First-principles data

SevenNet-0 (machine-learned potential) run on CuGa4AlO8 in F-43m, neutral Al-on-Ga antisite, 28-atom cell, from the pure elements finished: defect formation energy = -2.89 eV
r2SCAN+SOC run on Ba4PdSeI2 in P2/m, neutral Pd self-interstitial (Pd_i), 32-atom cell, from the pure elements (remark: doubtful: it includes the strain energy of another functional's geometry) finished: defect formation energy = -0.31 eV
DFT-LDA run on MgSnO2 in Aem2, neutral F interstitial, 32-atom cell, from the pure elements (remark: doubtful: it includes the strain energy of another functional's geometry) finished: defect formation energy = -2.42 eV
DFT-LDA run on Ta3WTi2C6 in P-1, neutral missing Ta atom (VTa) (site 2 of 2), 24-atom cell, from the pure elements (remark: doubtful: it includes the strain energy of another functional's geometry) finished: defect formation energy = 5.20 eV
DFT (r2SCAN) run on Mg3HfZr12 in P4/mmm, neutral Hf-on-Mg antisite (HfMg) (site 2 of 2), 32-atom cell, from the pure elements finished: defect formation energy = 0.28 eV
hybrid DFT (HSE06) run on Si8C7Ge in F-43m, neutral Ge-on-Si antisite (GeSi) (3-fold site), 64-atom cell, from the pure elements (remark: doubtful: it includes the strain energy of another functional's geometry) finished: defect formation energy = 1.20 eV
DFT (r2SCAN) run on HfTa2TiO8 in Cm, neutral missing Ta atom (VTa) (site 1 of 2), 36-atom cell, from the pure elements finished: defect formation energy = 1.06 eV
rev-vdW-DF2 run on SrRu2IrGa4 in R-3m, neutral missing Ir atom (VIr), 32-atom cell, from the pure elements (remark: doubtful: it includes the strain energy of another functional's geometry) finished: defect formation energy = 0.61 eV
r2SCAN+SOC run on Ba2RhIr3Sn4 in P-4m2, neutral Ba vacancy, 30-atom cell, from the pure elements (remark: doubtful: it includes the strain energy of another functional's geometry) finished: defect formation energy = 3.66 eV
DFT (PBEsol) run on Bi3AsSe2 in C2/c, neutral missing Se atom (VSe) (site 2 of 2), 36-atom cell, from the pure elements (remark: doubtful) finished: defect formation energy = 0.59 eV
DFT (r2SCAN) run on Cu4CrSe4 in I-42m, neutral missing Cr atom (VCr), 36-atom cell, from the pure elements finished: defect formation energy = 1.20 eV
r2SCAN+rVV10 run on In4AlAs4Sb in I-4m2, neutral As self-interstitial (As_i), 30-atom cell, from the pure elements finished: defect formation energy = 2.56 eV